Calculated properties

| Compound | Symmetry | System | Theory | Remark | Result |
|---|---|---|---|---|---|
| Hf4CuZn3 | P4/mmm, no. 123 | neutral Va_{Zn} (site 2 of 2), pure-element reservoirs, 32-atom supercell | r2SCAN meta-GGA | - | ΔEf 1.90 eV |
| ordered Hf0.25Zr0.75Bi | Pmmn, no. 59 | Sc_{Hf}, 1/4 substitution | HSE06 hybrid DFT | - | density of states N(E) averaged over approximately EF ± 0.4 eV 0.466 states/eV per atom |
| ilmenite-type NiTiO3 (11-20) | - | 7.5 Å thick film | DFT (PBEsol) | not the ground state | largest atomic spin magnetic moment 1.515 μB |
| Al5P2AsSb2 (100) | Imm2, no. 44 | 4.1 Å thick film | HSE06 hybrid DFT | - | surface energy per unit area 0.59 J/m^2 |